Computed values

## [Ru(H2O)6]³⁺(aq) + C3H5O3⁻(aq) ⇌ [Ru(C3H5O3)(H2O)4]²⁺(aq) + 2 H2O, ligand, in any protonation state: L-lactate
r²SCAN-D4/SMD//B3LYP-D4 with 12 explicit outer waters results
remark: the same calculation in ωB97M-V/SMD missed its lab check; the method's mean absolute error on like measurements is 1.9 log units; a structure keeps a stray imaginary mode
log10 of the binding constant at 25 °C: 6.9

## reaction [Au(H2O)4]³⁺ + C6H5N3 ⇌ [Au(C6H5N3)(H2O)3]³⁺ + H2O in aqueous solution, ligand, in any protonation state: benzotriazole
ωB97M-V/SMD//B3LYP-D4 with 12 explicit outer waters plus a DLPNO-CCSD(T) correction found without them results
remark: the same calculation in ωB97M-V/SMD missed its lab check; the method's mean absolute error on like measurements is 2.3 log units
log10 of the binding constant at 25 °C: 8.0

## solution equilibrium F^- + [Ru(H2O)6]^3+ <=> [RuF(H2O)5]^2+ + H2O with water as the solvent
ωB97M-V/SMD//B3LYP-D4 with no outer waters results
remark: this method missed its lab check; the method's mean absolute error on like measurements is 8.1 log units
log10 of the binding constant at 25 °C: 21.7
standard Gibbs energy of reaction at 25 °C: -123.7 kJ/mol

## aqueous equilibrium [Au(H2O)2]⁺ + SO4²⁻ ⇌ [Au(SO4)(H2O)]⁻ + H2O, ligand, in any protonation state: sulfate
r²SCAN-D4/SMD//B3LYP-D4 with no outer waters results
remark: the same calculation in ωB97M-V/SMD missed its lab check; the method's mean absolute error on like measurements is 8.8 log units
log10 of the binding constant at 25 °C: 11.1

## reaction [Mn(HO2)(H2O)5]⁺ + HO2⁻ ⇌ [Mn(HO2)2(H2O)4] + H2O in water, ligand, in any protonation state: peroxide
r²SCAN-D4/SMD//B3LYP-D4 with 12 explicit outer waters results
remark: the same calculation in ωB97M-V/SMD missed its lab check; the method's mean absolute error on like measurements is 1.9 log units
log10 of the binding constant at 25 °C: -0.1

## [ZrF3(H2O)5]⁺(aq) + F⁻(aq) ⇌ [ZrF4(H2O)4](aq) + H2O
PBE0-D3(BJ)/SMD//B3LYP-D4 with no outer waters results
remark: the same calculation in ωB97M-V/SMD missed its lab check; the method's mean absolute error on like measurements is 8.8 log units
log10 of the binding constant at 25 °C: 21.7

## the aqueous equilibrium [Pb(H2O)6]²⁺ + C2H6O7P2²⁻ ⇌ [Pb(C2H6O7P2)(H2O)3] + 3 H2O, ligand, in any protonation state: 1-hydroxyethane-1,1-diphosphonate
ωB97M-V/SMD//B3LYP-D4 with no outer waters results
remark: this method missed its lab check; the method's mean absolute error on like measurements is 8.1 log units
log10 of the binding constant at 25 °C: 14.1
standard Gibbs energy of reaction at 25 °C: -80.5 kJ/mol

## the aqueous equilibrium [Ga(H2O)6]³⁺ + C2H3N3 ⇌ [Ga(C2H3N3)(H2O)5]³⁺ + H2O, ligand, in any protonation state: 1,2,4-triazole
ωB97M-V/C-PCM//B3LYP-D4 with no outer waters results
remark: the same calculation in ωB97M-V/SMD missed its lab check
log10 of the binding constant at 25 °C: 5.8

## aqueous equilibrium [La(H2O)9]³⁺ + C6H5O7³⁻ ⇌ [La(C6H5O7)(H2O)6] + 3 H2O, ligand, in any protonation state: citrate
ωB97M-V/C-PCM//B3LYP-D4 with no outer waters results
remark: the same calculation in ωB97M-V/SMD missed its lab check
log10 of the binding constant at 25 °C: 32.6

## binding of C2H7NO to [Ga(H2O)6]³⁺ in water to give [Ga(C2H7NO)(H2O)4]³⁺ and 2 H2O, ligand, in any protonation state: ethanolamine
ωB97M-V/SMD//B3LYP-D4 with 12 explicit outer waters plus a DLPNO-CCSD(T) correction found without them results
remark: the same calculation in ωB97M-V/SMD missed its lab check; the method's mean absolute error on like measurements is 2.3 log units
log10 of the binding constant at 25 °C: 8.8

## ligand exchange [Mg(H2O)6]²⁺ + C2H6O7P2²⁻ ⇄ [Mg(C2H6O7P2)(H2O)4]⁰ + 2 H2O in aqueous medium, ligand, in any protonation state: 1-hydroxyethane-1,1-diphosphonate
r²SCAN-D4/SMD//B3LYP-D4 with 12 explicit outer waters results
remark: the same calculation in ωB97M-V/SMD missed its lab check; the method's mean absolute error on like measurements is 1.9 log units
log10 of the binding constant at 25 °C: 6.7

## complexation equilibrium [Cu(H2O)6]²⁺ + C2H2N3⁻ ⇌ [Cu(C2H2N3)(H2O)4]⁺ + 2 H2O in water, ligand, in any protonation state: 1,2,3-triazole
PBE0-D3(BJ)/SMD//B3LYP-D4 with 12 explicit outer waters results
remark: the same calculation in ωB97M-V/SMD missed its lab check; the method's mean absolute error on like measurements is 2.2 log units
log10 of the binding constant at 25 °C: 9.6